First-principles data

Calculations on Ti-site Sc (Sc_{Ti}) in anatase titania (I4₁/amd, tetragonal) with hybrid DFT (HSE06) yield a shortest Sc–O bond length, q = +1 of 2.01 angstrom and a distance of the Sc atom from the lattice site, charge +1 of 0.10 angstrom. With DD-RSH-CAM, we obtain for Al-site Sc (Sc_{Al}) in normal spinel magnesium aluminum oxide (remark: this charge state isn't settled) a shortest Sc–O bond length, q = +2 of 1.96 angstrom, a distance of the Sc atom from the lattice site, charge +2 of 0.25 angstrom, a shortest Sc–O bond length, q = +1 of 1.95 angstrom, a distance of the Sc atom from the lattice site, charge +1 of 0.14 angstrom, a shortest Sc–O bond length, q = 0 of 2.05 angstrom and a distance of the Sc atom from the lattice site, charge 0 of 0.00 angstrom.